[MACE-MPA-0 (machine-learned potential)] monoclinic TaWCSi (space group No. 12), +1.2% biaxial strain parallel to (001): energy relative to the unstrained cell = 4.834 meV/atom, mean in-plane stress, positive in tension = 4.912 GPa
[r2SCANh] rhombohedral LuSc3Ga2Al2O12 (space group No. 146), +1.2% uniaxial strain parallel to [0001] (remark: doubtful: it includes the strain energy of another functional's geometry): energy relative to the unstrained cell = 4.012 meV/atom
[PET-MAD-S 1.6+D3(BJ) (machine-learned potential)] monoclinic CdHg2S3 (space group No. 8), -2% biaxial strain parallel to (100): energy relative to the unstrained cell = 5.042 meV/atom, mean in-plane stress, positive in tension = -1.551 GPa
[PET-MAD-S 1.6+D3(BJ) (machine-learned potential)] trigonal ordered Na0.75Li0.25S (space group No. 164), +1.2% biaxial strain parallel to (0001): energy relative to the unstrained cell = 1.571 meV/atom, mean in-plane stress, positive in tension = 1.026 GPa
[PBEsol] Ti3SeS2 (space group P-6m2), +1% uniaxial strain along [0001]: energy relative to the unstrained cell = 0.926 meV/atom, uniaxial stress, positive in tension = 2.570 GPa
[PBE] MoS2, two-dimensional crystal, biaxially strained in plane by +4%: energy relative to the unstrained cell = 43.90 meV/atom, mean in-plane stress, positive in tension = 5.649 N/m
[HSE06] tetragonal SrTiO3 (space group No. 99), -0.8% biaxial strain parallel to (001) (remark: doubtful: it includes the strain energy of another functional's geometry): energy relative to the unstrained cell = 2.136 meV/atom
[MEAM (force field)] orthorhombic FeCo3 (space group No. 65), +2.4% biaxial strain parallel to (001): energy relative to the unstrained cell = 14.15 meV/atom, mean in-plane stress, positive in tension = 8.838 GPa
[MACE-MPA-0 (machine-learned potential)] tetragonal Sr2HfRuO6 (space group No. 87), -2% biaxial strain parallel to (100): energy relative to the unstrained cell = 9.023 meV/atom, mean in-plane stress, positive in tension = -5.556 GPa
[SevenNet-l3i5 (machine-learned potential)] C14 Laves phase TiFe2 (space group P63/mmc), +1.2% uniaxial strain along [0001]: energy relative to the unstrained cell = 0.718 meV/atom, uniaxial stress, positive in tension = 1.554 GPa
[PBE+D3] In2GaAlN4 (space group I-4), +3% biaxial strain in the (001) plane, other dimensions held: energy relative to the unstrained cell = 23.91 meV/atom, mean in-plane stress, positive in tension = 8.973 GPa
[PET-OMat-S (machine-learned potential)] monoclinic Ba3Cd2Sb4 (space group No. 12), +2% [010] uniaxial strain, lateral dimensions fixed: energy relative to the unstrained cell = 2.335 meV/atom, uniaxial stress, positive in tension = 1.026 GPa